Relaxed structures from a DFT study of an extra C atom in amorphous WSi2

They can include metastable forms, forms that only their symmetry keeps from distorting, and reference structures, such as a clean host or a free molecule. Many lattices were held, and may come from another functional. Learned potentials proposed many of the starting structures, and made any amorphous part.

A cell of the glass with one added C atom (1 C, 72 Si and 36 W atoms), relaxed in r2SCAN:
109
Lattice="11.6974 -0.0745 -0.1425 -0.0746 11.8536 -0.1595 -0.1432 -0.1586 11.5846" pbc="T T T"
Si 1.586 11.403 -0.086
W 10.673 3.06 -0.048
W 3.959 10.608 -0.019
W 4.42 4.199 0.118
W 1.536 5.302 0.199
Si 6.431 5.631 0.24
W 11.572 7.884 0.265
Si 6.674 2.995 0.364
Si 10.505 10.211 0.488
W 5.561 7.944 0.65
Si 9.219 1.055 0.82
W 3.01 1.58 1.045
W 8.631 6.598 1.121
Si 10.896 5.358 1.274
W 2.57 8.176 1.26
Si 7.654 9.007 1.302
Si 1.101 3.007 1.362
Si 8.73 3.887 1.649
W 0.054 0.523 1.656
Si 5.132 0.45 1.723
Si 3.806 6.106 1.679
Si 4.933 2.809 2.219
Si 9.977 8.426 2.208
Si 4.596 9.426 2.316
Si 0.619 9.794 2.314
W 7.304 1.713 2.433
Si 10.628 2.472 2.404
W 8.759 10.929 2.387
W 2.732 11.171 2.397
Si 1.27 6.319 2.504
W 2.845 4.105 2.768
Si 6.557 7.185 2.801
Si 6.459 11.152 3.336
Si 1.703 1.507 3.351
Si 10.832 11.694 3.602
Si 8.407 5.856 3.662
W 10.857 6.241 3.747
Si 2.802 8.271 3.754
Si 6.858 3.517 4.013
W 9.359 3.52 4.151
Si 0.609 4.289 4.263
Si 5.8 5.486 4.294
Si 8.208 9.357 4.263
C 4.114 4.876 4.425
W 10.693 9.308 4.4
Si 8.575 0.953 4.479
Si 1.594 10.371 4.577
Si 2.717 5.962 4.714
W 4.457 10.079 4.733
Si 3.46 0.58 4.786
W 5.886 1.324 4.883
Si 4.107 3.109 4.947
Si 11.021 2.05 5.23
Si 0.834 7.784 5.226
W 6.83 7.567 5.307
Si 9.355 7.448 5.508
Si 4.415 7.653 5.49
W 1.754 2.468 5.745
Si 10.171 5.144 5.978
Si 9.322 10.862 6.002
Si 7.88 2.915 6.076
Si 6.653 9.988 6.105
W -0.022 11.749 6.094
W 1.092 5.608 6.524
Si 5.067 11.716 6.691
Si 11.127 9.237 6.838
W 2.516 11.37 6.815
Si 6.339 5.607 6.874
W 7.682 0.61 7.026
Si 5.427 2.542 6.98
Si 3.142 4.147 7.077
Si 3.561 9.189 7.108
Si 10.121 1.358 7.437
Si 0.013 3.588 7.455
Si 3.415 6.681 7.478
Si 3.38 1.742 7.784
W 8.515 6.509 7.778
Si 6.394 8.125 7.792
Si 11.034 6.609 7.943
Si 0.974 1.45 7.976
W 1.39 8.187 8.067
Si 9.52 4.2 8.237
W 7.109 3.642 8.295
W 10.034 10.868 8.425
Si 8.634 8.854 8.633
W 6.71 10.644 8.581
Si 0.84 10.785 8.552
Si 4.191 10.915 8.937
Si 4.528 3.885 9.11
Si 6.508 1.347 9.258
W 4.385 8.43 9.31
W 5.531 6.065 9.411
W 8.966 1.087 9.691
Si 11.35 9.028 9.683
W 2.437 0.679 9.797
Si 0.281 3.847 9.781
Si 0.834 6.658 9.937
Si 7.85 5.715 10.088
Si 11.524 0.882 10.331
W 10.289 5.474 10.307
Si 8.4 3.451 10.499
Si 2.058 8.928 10.519
Si 8.595 10.514 10.516
Si 2.357 2.984 10.626
Si 9.195 7.83 10.729
Si 6.087 9.65 10.823
Si 4.638 1.421 10.863
Si 3.387 6.521 10.886
W 6.816 0.183 11.48
